HfZrPd₄In₂ [P-6m2]; r²SCAN+SOC; DOS near EF (about ±0.4 eV) 0.545 states/eV per atom
BaAu₃Ga₂ [P6/mmm], neutral hydrogen interstitial, supercell size: 36 atoms; OFR2; DOS near EF (about ±0.4 eV) 0.405 states/eV per atom
In₆AlP₃As₄ [Cm]; r²SCAN+rVV10+SOC; DOS near EF (about ±0.4 eV) 0.408 states/eV per atom
HfNb3Mo2N6 [P3m1]; PBEsol+U; DOS near EF (about ±0.4 eV) 0.406 states/eV per atom